First-principles data

PBEsol run on planar-constrained hexagonal h-ZnO with 25% of the cations replaced by Ca, clamped to the wurtzite phase's (0001) plane at +1% biaxial strain, one quasi-random Zn36Ca12O48 cell (remark: not checked against measurements) finished: energy relative to the wz film = 130.9 meV per formula unit